Q: What does r2SCAN give for an O atom (bonded to 1 In, 1 Ga and 2 Zn; 3.72 Å from the defect) at interstitial H (charge -1; as a hydroxyl; nearest metals Zn at 2.3 Å, Ga at 2.4 Å, Zn at 2.6 Å, Ga at 2.7 Å and Zn at 2.7 Å) in am-InGaZnO4 (remark: such values missed their lab check; a learned potential made the glass; the structure isn't a minimum in HSE06; it may ionize in a larger cell; metals trap two of the electrons, and in HSE06 such forms are almost never as stable as charge +1; includes a lasting rearrangement of the glass)?
A: The ¹⁷O QCC (C_Q) is 1.89 MHz and the ηQ is 0.64.